Computed values

When the manganese niobium iodide MnNbI5 (space group Ama2, orthorhombic) is calculated with r2SCAN+U, the maximum on-site magnetic moment is 4.49 Bohr magnetons, the saturation magnetic polarisation J_s is 0.00 T and the energy change from FM to the most stable non-FM ordering is -47 meV per magnetic atom.
When Ba2InNaO6 (space group C2, monoclinic) is calculated with DFT-HSE06, the calculated energy gap is 3.6 eV.
When intermetallic CeMn2Ni3 (space group Cmmm, orthorhombic) is calculated with DFT-r2SCAN, the maximum on-site magnetic moment is 3.55 Bohr magnetons, the saturation magnetic polarisation J_s is 0.93 T and the magnitude of the spin polarization at the Fermi level is 60 %.
We ran DFT-r2SCAN on Ca2CdN2 (space group I4/mmm) and found that its formation energy is -0.7 eV per atom.
We ran r2SCAN+rVV10 with independent particles and G0W0's gap, where absorption reaches 1 per μm on AgInP2Se6 (space group P-31c, trigonal) (gap: G0W0, wavelength: 475, thickness: 500) (remark: by direct transitions alone, 0.61 eV above the indirect gap) and found that its absorption onset (α = 1 μm⁻¹) is 2.17 eV.
We ran DFT-r2SCAN on cementite-type tricobalt carbide and found that its maximum on-site magnetic moment is 1.38 Bohr magnetons, its saturation magnetic polarisation J_s is 1.27 T, its magnitude of the spin polarization at the Fermi level is 60 % and its energy change from FM to the most stable non-FM ordering is 43 meV per magnetic atom.
When alpha-gallium germanium telluride is calculated with DD-RSH-CAM with spin-orbit coupling, the calculated energy gap is 1.1 eV.
We ran DFT-r2SCAN on Bi2ClLaO4 (space group P4/mmm, tetragonal) and found that its V/N is 18 Å3/atom.
When intermetallic LaAuIn (space group P-6m2, hexagonal) is calculated with DFT-r2SCAN, the calculated density is 9.57 g/cc, the cohesive energy (E_coh) is 4.08 eV per atom and the DOS(E_F) is 0.45 per eV per atom.
We ran r2SCAN+rVV10 on intermetallic MnPd2Bi (space group Fm-3m, cubic) and found that its V/N is 18 Å3/atom.
We ran DFT-PBE on Cs5Ag2F8 (space group C2/m) and found that its calculated density is 4.06 g/cc, its energy above the convex hull of competing phases is 48 meV per atom and its cohesive energy (E_coh) is 3.32 eV per atom.
We ran DFT-r2SCAN on the cerium cobalt boride CeCo4B4 (space group P42/nmc, tetragonal) and found that its shear elastic modulus is 106 GPa and its Young modulus is 276 GPa.